Computed values

Within DFT (LDA), tetragonal zirconium(IV) selenide (ZrSe<sub>2</sub>) [No. 137] is found to have a computed VBM–CBM gap of 0.3 eV. Experimentally, ZrSe2 (1T, P-3m1) has a band gap of 1.1 eV.